| formula | case | functional | remark | E(adsorbed products) − E(separated reactants) [eV] | reaction energy between isolated reactants and isolated products [eV] |
|---|---|---|---|---|---|
| Si(100)-2×1 fully covered by H–Si–Si–NH2 dimers with the same orientation along the row | reaction [C4H9S]* + MoCl5 → Cl* + [C4H9S]MoCl4 at a full inhibitor layer of butanethiol (bound by BuSH + NH2* → C4H9S* + NH3; 3.4 per nm²), less one molecule per cell,, 1.18 nm² periodic slab model | optB88-vdW//r2SCAN+rVV10 | not checked against measurements | -1.55 | -0.24 |